Computed values

Crystal  Symmetry  System  Theory  Remark  net magnetization [μ_B/atom]
RuCoNi2  R-3m  (11-20) surface, 5.1 Å film  DFT (PBEsol)  -  0.79
HfVSnS6  Cm  freestanding sheet, 2-layer-thick film  HSEsol  -  0.11
Hf2VS6  R-3  sheet, 2 layers  WC  -  0.11
VFe2Pd4Pt2  C2/m  -  DFT (PBEsol)  doubtful  0.61
MnRuCoSn  F-43m  -  PBEsol+SOC  -  1.02
TiTaO4  P2/c  -  optB88-vdW  -  0.16
Fe3Ni8  C2/m  (001)-oriented surface, 8.6 Å thick film  HSE06 hybrid DFT  doubtful: the cells may be in different spin or electronic states, so their differences needn't come from the stated change  1.56
FeRh2Al3  P4/mmm  (110)-oriented surface, 8.3 Å thick film  DFT (PBEsol)  -  0.26
ScHfRuCo  P4mm  (110)-oriented surface, 8.9 Å thick film  HSE06 hybrid DFT  -  0.22
Fe2Co3Ir7  Cmmm  -  r2SCAN meta-GGA  -  0.98
NdY3S6  P2_1/m  -  r2SCAN meta-GGA  -  0.30
Nd2CN2O2  P-3m1  -  TASK  -  0.86
Fr2Ni3S4  Fmmm  (110)-oriented surface, 7.6 Å thick film  HISS  -  0.15
CoNi3B2  Fmm2  -  r2SCAN meta-GGA  -  0.24
V4O2H7F  P1  -  r2SCAN meta-GGA  -  0.57
FeZn2  I4/mmm  (110)-oriented surface, 5.5 Å thick film  DFT-LDA  -  0.81